compound; space group; system; experimental value; theory; result
Cs4MoO5; I4; -; -; DD-r2SCANH with spin-orbit coupling; minimum direct energy gap less the fundamental gap with the dielectric-dependent hybrid DD-r²SCANH 0.06 eV
AgMo3Te3; P63/m; -; -; r2SCAN+rVV10; volume 25.4 Å³ per atom
SnWO3F2; P1; -; -; DFT-r2SCAN; computed Kane energy at the minimum direct band gap 1.14 eV
NaBaAlH6; F-43m; -; -; DFT-r2SCAN; total (electronic + ionic) dielectric constant 13.5
Zn2(Se2O4)(SeO3); Cm; gap: G0W0; -; the Bethe-Salpeter equation (on r2SCAN's bands); "S_1 exciton binding energy (BSE) 1.227 eV; energy offset ΔE of the lowest optically bright exciton from the lowest singlet state 250 meV; energy of the first non-dark singlet exciton relative to the lowest singlet 121 meV; exciton singlet–triplet splitting 1676.7 meV"
LiC3; P6/mmm; -; -; DFT-r2SCAN; net magnetization 0.00 μB/atom
RbCu2Si; R-3m; -; -; DFT-PBEsol; "theoretical density 4.46 g/cm³; total density of states (TDOS) at E_F 0.42 per eV per atom"
TaNbS2Cl2; P3m1; -; -; vdW-DF-cx; "theoretical density 5.94 g/cm³; ΔE vs. competing phases 32 meV per atom"
Sb2OSe2; C2; -; -; vdW-DF-cx; computed band gap 0.00 eV
skutterudite CeRu4P12; -; -; -; DFT-r2SCAN; largest atomic magnetic moment 0.69 Bohr magnetons
LuCuSn; P63mc; -; -; DFT-r2SCAN; formation energy -0.60 eV per atom
ZrB12; Fm-3m; -; -; DFT-PBEsol; net magnetization 0.00 μB/atom
LiMgRh3Cd; P-6; -; -; DFT-PBE; volume 15.2 Å³ per atom
CsCd2AsI2; P-4m2; -; -; r2SCAN+rVV10; "electron effective mass for density of states calculations 0.19 m_0; lightest principal electron mass 0.18 m_0; m*_e along the heaviest axis 0.26 m_0; energy separation to the next conduction band at the CBM 1.51 eV; hole density-of-states effective mass 3.87 m_0; smallest principal effective mass of holes 0.41 m_0"
K2ZrF6; C2/c; -; density 3.48 g/cm³ (monoclinic, 293 K); DFT-r2SCAN; "theoretical density 3.64 g/cm³; ΔE vs. competing phases -12 meV per atom; cohesive energy E_c 5.10 eV per atom"
Sc2RhH2; I4/mmm; -; -; r2SCAN+rVV10, for the best-conducting or the mean polarisation; lowest plasmon energy for the electric field along the most conductive direction or averaged over directions 11.71 eV
LaRu3B2; P6/mmm; -; -; isotropic Eliashberg theory in PBEsol; superconducting transition temperature from isotropic Eliashberg theory 2.7 K
LaNi5H6; P3m1; -; -; DFT-r2SCAN; formation energy -0.24 eV per atom
CaMgAl; Imma; wavelength: 300, thickness: 10; -; PBEsol, for the best-conducting or the mean polarisation; lowest plasmon energy for the electric field along the most conductive direction or averaged over directions 11.28 eV
RbNa2Nb3O9; P3c1; -; -; r2SCAN+rVV10; "hydrostatic charge constant (d_h) 17.9 pC/N; lowest principal piezoelectric d coefficient (E ∥ polar axis) 2.1 pC/N; largest shear piezoelectric strain constant 366.5 pC/N; largest squared coupling factor of the thickness-shear mode 80.4 %"
URhC2; Pmmn; -; -; DFT-r2SCAN; "largest atomic magnetic moment 1.35 Bohr magnetons; saturation magnetization 0.00 T; magnitude of the spin polarisation P at the Fermi energy 0.0 %; energy gain of the FM state over the most stable alternative spin configuration -15.7 meV per magnetic atom"
hexagonal SrNiO3; P63/mmc; -; -; r2SCAN+U; net magnetization 0.00 μB/atom
RhSi; Pnma; -; -; DFT-r2SCAN; net magnetization 0.00 μB/atom
monoclinic WO3; P2_1/c; -; smallest direct gap 3.5 eV (direct optical gap, photoelectrochemical); DFT-HSE06; computed smallest direct band-gap energy E_g,dir 2.93 eV